Calculated properties

- stannite Cu2CdSiTe4 (space group I-42m), -3% uniaxial strain along [100], other dimensions held: HLE17 theoretical bandgap energy 0.95 eV
- GaAlNP (space group #156), external pressure of 1.5 GPa: r2SCAN lattice parameter a 3.498 angstrom, c lattice constant 5.775 angstrom, density ρ 3.844 g cm⁻³, mean nearest-neighbour (NN) spacing 2.026 angstrom, d_min(N–first shell) 1.876 angstrom, first-shell N bond distance (max.) 2.101 angstrom
- Ti2TaAl3 (space group #47): MACE-MPA-0 (machine-learned potential) bulk modulus B 146 GPa
- B19 MoPt, uniaxially strained by +1% along [001]: AM05 softest optical mode frequency at q = 0 (negative if unstable) 96.44 cm^-1
- CuAu-I ordered InGaAs2, uniaxial [001] strain of +3%, laterally clamped: PET-OMat-S+D3(BJ) (machine-learned potential) strain-induced change in total energy 6.142 meV per atom, uniaxial stress (tension positive) 2.506 GPa
- YCo2Zn (space group #160): r2SCAN DOS within ~0.2 eV of EF 0.438 states/eV per atom, avg. Fermi velocity vF 4.329 10⁵ m/s, spin polarization near the Fermi level 28.94 %, highest spin magnetic moment among all atomic sites 1.768 Bohr magnetons
- Rb2ZnGeTe4 (space group #121): PET-OMAD-S (machine-learned potential) (remark: without LO-TO splitting) top zone-centre optical mode 227 cm^-1
- Li2CdSnS4 (space group I-42m): PET-OMAD-S (machine-learned potential) formation energy from the elements -0.87 eV per atom
- AgAuBr2Cl2 (space group #2), -4.5% biaxial (001) strain at constant perpendicular cell length: PET-MAD-S 1.6+D3(BJ) (machine-learned potential) softest optical mode frequency at q = 0 (negative if unstable) 30.12 cm^-1
- Ba4Hf3O10 (space group #139), shear strain of +0.75% between the [100] and [001] directions: DD-r²SCANH+SOC theoretical bandgap energy 6.19 eV
- MgHg2Zn2Se5 (space group #119): MACE-MPA-0 (machine-learned potential) formation energy from the elements -0.61 eV per atom
- BeTe (space group P-3m1): HSE06+D3 mean atomic volume 23.4 Å³ per atom
- CaSb2HfO6 (space group #146): MACE-MPA-0 (machine-learned potential) softest optical mode frequency at q = 0 (negative if unstable) 56.57 cm^-1
- wurtz-stannite MgCu2SiSe4: LDA (remark: doubtful: it includes the strain energy of another functional's geometry) formation energy from the elements -0.52 eV per atom
- RuNi3 (space group I4/mmm): PBEsol (remark: without LO-TO splitting) top zone-centre optical mode 288 cm^-1
- InGaAl2P4 (space group Cm), -1.5% biaxial strain in the (001) plane: r2SCAN softest optical mode frequency at q = 0 (negative if unstable) 67.85 cm^-1, average ε∞ 8.310, static refractive index n(0) averaged over directions 2.883
- CaLaIrNi (space group #38): LDA formation energy from the elements -0.40 eV per atom
- delta-AuSn (space group P63/mmc), -0.5% uniaxial strain along [0001]: HSE12 softest optical mode frequency at q = 0 (negative if unstable) 52.39 cm^-1
- Ge2Si3 (space group #160): r2SCAN mean atomic volume 21.1 Å³ per atom
- SrCdZn2Si2 (space group #164): optB86b-vdW mean atomic volume 20.4 Å³ per atom
- MgZn2In2Se6 (space group P1), +2% biaxial strain in the (100) plane, other dimensions held: r2SCAN strain-induced change in total energy 5.855 meV per atom, average in-plane stress (tensile positive) 1.696 GPa
- Al7As4Sb3 (space group #160), at the lattice parameters of Al7P4Sb3: r2SCAN softest optical mode frequency at q = 0 (negative if unstable) 33.83 cm^-1
- TaWMoAs3 (space group R3), on the lattice of TaWMoP3: HISS+SOC theoretical bandgap energy 0.00 eV
- LuTiSbO6 (space group P312): r²SCAN+D3(BJ) CBM effective mass 1.01 mₑ
- ZrNb3C4 (space group #65): PBEsol mean atomic volume 11.4 Å³ per atom
- MnS (space group #119): PBEsol lattice parameter a 3.835 angstrom, c lattice constant 5.222 angstrom, density ρ 3.761 g cm⁻³, mean nearest-neighbour (NN) spacing 2.320 angstrom [measured: MnS (cubic, Fm-3m): density = 3.99 g/cm³ (theoretical density)]
- Cu2Bi2O2SSe (space group #99), uniaxially strained by +2.4% along [001]: MACE-MPA-0+D3(BJ) (machine-learned potential) softest optical mode frequency at q = 0 (negative if unstable) 52.02 cm^-1
- HgZn4SeTe4 (space group #8), under biaxial strain of -0.75% in the (001) plane: r2SCAN (remark: without LO-TO splitting) top zone-centre optical mode 207 cm^-1
- AgCuAl2 (space group #47): HSE06 (remark: doubtful: it includes the strain energy of another functional's geometry) formation energy from the elements -0.07 eV per atom
- Cs2K3NaH4F2 (space group C2): r²SCAN+D4 softest optical mode frequency at q = 0 (negative if unstable) -38.06 cm^-1, average ε∞ 2.489, static refractive index n(0) averaged over directions 1.578
- Ti3AuZn2 (space group #99): vdW-DF3-opt1 DOS within ~0.2 eV of EF 0.660 states/eV per atom
- SrPtF (space group #166), at the lattice parameters of BaPtF: BLYP theoretical bandgap energy 0.00 eV